First-principles data

amorphous In2O3, In atom (bonded to 6 O; 3.51 Å from the defect) at an O vacancy holding two H (charge 0; as two H on metals; the missing O was bonded to 4 In; nearest metals In at 2.0 Å, In at 2.1 Å, In at 2.9 Å, In at 3.2 Å and In at 3.6 Å); r2SCAN meta-GGA (remark: not checked against measurements; a learned potential made the glass; the structure isn't a minimum in HSE06; with the core hole its sign may differ); In 1s binding energy shift in the initial-state approximation, relative to the In mean in the pristine film 0.07 eV; defect-induced initial-state shift in the In 1s binding energy of the same atom 0.07 eV
F–Mn pair (neutral atoms, isolated), lowest unrestricted SCF solution located; scalar-relativistic LDA (remark: unlike r2SCAN's); Nα − Nβ at R = 0.4 Å 2; Nα − Nβ at R = 0.6 Å 0.00; Nα − Nβ at R = 0.7 Å 0.00; Nα − Nβ at R = 1 Å 0.00; Nα − Nβ at R = 1.5 Å 4
gas-phase ligand-exchange TS for HfF4 + Si2H6 → HfHF3 + SiH3SiH2F, singlet-state reaction; ωB97X-D3(BJ); distance between the Si and F atoms of the bond being made 1.82 Å; Mayer bond order of the forming Si-F bond 0.62
fifth intermediate in the aqueous cleavage of the Si-N bond of Si(NH2)3-NHSi(NH2)3 (a cluster model of silicon nitride) by acid hydrolysis with H3O⁺, 3 further explicit waters, etchant at 1 mol/L, associative path; at this point: adduct; B3LYP-D4/C-PCM; r(Si–N_leaving) 2.000 Å; new Si–O bond length 1.661 Å; angle between the newly formed bond and the leaving-group bond 93 deg